Calculated properties

magnesium cadmium mercury selenide (Mg₂Cd₄HgSe₇) in No. 160, P dopant on a Se site (site 3 of 7), on 1 of 28 sublattice sites | DFT (r2SCAN) (remark: doubtful: the moment doesn't fit the electron count, so bands are partly filled on this k-mesh) | M_tot per cell: 0.556 μB | highest spin moment of any atom: 0.113 μB
ordered PbS₀.₂₅Se₀.₇₅ in No. 25, neutral S self-interstitial, 32-atom host supercell | DD-r2SCANH | calculated largest energy gap near the Fermi level: 0.667 eV | calculated energy gap between occupied and unoccupied states: 0.667 eV
ZrCuGaGe in P4/nmm, Zn substituting for Cu, 1 in 8 | SOGGA | density of states N(E) averaged over approximately EF ± 0.4 eV: 0.461 states/eV per atom
Y₆AsS₅ in No. 12 | hybrid DFT (HSE06) | formation energy per atom: -2.16 eV per atom
Bi4Si3O12 in I-43d, Ti substituting for Bi, 1 in 8 | AM05 | M_tot per cell: 0.998 μB | highest spin moment of any atom: 0.817 μB
K2PtC6N6 in P-31m, Ga substituting for C, 1 in 18 | HSE12 | calculated energy gap between occupied and unoccupied states: 3.091 eV | M_tot per cell: 1 μB | highest spin moment of any atom: 0.658 μB
(001)-oriented Ti₆C₂N surface in No. 136, 9.2 Å thin film | DFT-LDA | electron work function: 3.26 eV
scandium cobalt silicide (Sc₃Co₂Si₃) in No. 63 | DFT (r2SCAN) | density of states N(E) averaged over approximately EF ± 0.4 eV: 0.611 states/eV per atom
Ni-Au-Sn compound NiAuSn₆ in No. 12 | DFT (r2SCAN) (remark: doubtful) | density of states N(E) averaged over approximately EF ± 0.4 eV: 0.451 states/eV per atom
Hf-Ti-Zr-Pd compound HfTiZr₆Pd₄ in No. 107 | DFT (r2SCAN) | formation energy per atom: -0.49 eV per atom
Sr-Ag compound Sr₂Ag in No. 140, (101) slab, 7.9 Å thin film | HSE12s | density of states N(E) averaged over approximately EF ± 0.2 eV: 0.639 states/eV per atom
ordered Cd₀.₅Zn₀.₅Te in No. 26 | PBEsol+D3(BJ) (remark: doubtful: it includes the strain energy of another functional's geometry) | formation energy per atom: -0.26 eV per atom
GaAsS₃Se in No. 1, neutral interstitial He, 36-atom supercell, referenced to the pure elements | DFT (r2SCAN) | defect formation enthalpy ΔHf: 0.58 eV
tin platinum sulfide (Sn₂PtS₆) in No. 12, nanosheet, number of layers: 1 | rev-vdW-DF2 | EA: 4.99 eV
strontium gold zinc silicide (SrAuZnSi₂) in No. 119 | SevenNet-l3i5 (machine-learned potential) | mean atomic volume: 19.6 Å³/atom
Rh-Ni compound RhNi₃ in No. 194, (0001) slab, 6.1 Å thin film | DFT (r2SCAN) | surface energy σ: 2.02 J m⁻²
Mg2Mo3O8 in P63mc | PBEsol+DMFT (remark: doubtful: a label or description may not fit the structure that was computed) | maximum PM-phase persistent d-shell moment: 0.038 μB | largest instantaneous d-electron local moment: 1.578 μB
Ag-In-Sn compound Ag₂In₂Sn in No. 127, (101) slab, 9.1 Å thin film | DFT (PBEsol) | surface energy σ: 0.54 J m⁻²
rubidium thallium zinc antimonide (RbTlZn₂Sb₂) in No. 164 | DFT (PBEsol) | elastic modulus C33: 29.84 GPa | elastic modulus C44: 13.66 GPa | νH: 0.262 | vL (polycrystal): 2.973 km/s | vt (polycrystal): 1.689 km/s | Debye temperature from elastic constants: 179.5 K
Zr-Au compound ZrAu₃ in No. 59, (100) slab, 9.6 Å thin film | mBEEF | electron work function: 4.75 eV
PbSe2 in I4/mcm | hybrid DFT (HSE06) | calculated minimum direct band gap: 0.760 eV
Hf3PtS8, neutral Pt-on-Hf antisite (site 1 of 2) in a sheet, 36-atom cell, from the pure elements | vdW-DF2 (remark: doubtful: it includes the strain energy of another functional's geometry) | defect formation enthalpy ΔHf: 4.26 eV
π-Mg₃FeAl₉Si₅, Cu dopant on an Al site (3-fold site), on 1 of 18 sublattice sites | vdW-DF3-opt1 (remark: doubtful: it includes the strain energy of another functional's geometry) | energy of substitution: 0.25 eV
FeSeO₄ (iron(II) selenate) in No. 31 | hybrid DFT (HSE06) (remark: not the ground state) | calculated energy gap between occupied and unoccupied states: 2.538 eV | highest spin moment of any atom: 3.712 μB